Calculated properties

Within GGA-PBEsol, elpasolite Cs2LiLaCl6 [Fm-3m] (at 1.5 GPa) is found to have a volume of 28 Å^3/atom. Within GGA-PBEsol, orthorhombic Hf3V2N5 [Immm] is found to have a DOS near EF (about ±0.2 eV) of 0.592 states/eV per atom. spinel ferrous orthotitanate [Fd-3m] was studied in GGA-PBEsol, where its DOS near EF (about ±0.4 eV) equals 0.467 states/eV per atom, its spin polarization near EF equals -99.31 %, its shear modulus (VRH average) equals 52.28 GPa, its VRH-averaged elastic modulus E equals 143.8 GPa, its second-order elastic constant C11 equals 260.2 GPa and its second-order elastic constant C12 equals 158.3 GPa. Within PET-OMat-S (machine-learned potential), rhombohedral Ag3Au3GaSb [R3m] (remark: without LO-TO splitting) is found to have a maximum zone-center phonon frequency (no LO-TO splitting) of 134 cm^-1.